Simulation summary

hafnium niobium antimonide (HfNb2Sb) (space group Cmcm) by HSE => calculated bandgap 0.0 eV
TiRu6Si5 (space group Cmmm), (010) surface, 18.7 Å film by r²SCAN => calculated bandgap 0.0 eV
Si (silicon) (space group P21/m), (001) face, H-capped slab of thickness 15.7 Å by GGA-PBEsol => calculated bandgap 0.2 eV [expt.: bulk Si (diamond, Fd-3m): band gap 1.14 eV]
titanium molybdenum carbide (Ti3MoC4) (space group C2/m), (010) face, thickness t = 7.6 Å by BEEF-vdW => calculated bandgap 0.0 eV
Ti-V-Rh-Ga compound TiVRhGa (space group F-43m), (110) face, thickness t = 4.3 Å by r2SCAN+D3(BJ)-ATM => calculated bandgap 0.0 eV
Pd4Au3Sn (space group I4/mmm), (100) surface, 8.4 Å film by HSE => calculated bandgap 0.0 eV
magnesium zinc nickel oxide (Mg2ZnNiO4) (space group Pm) by HISS => calculated bandgap 3.4 eV
Ni-Cu-Al compound NiCu3Al3 (space group R3m) by optPBE-vdW => calculated bandgap 0.0 eV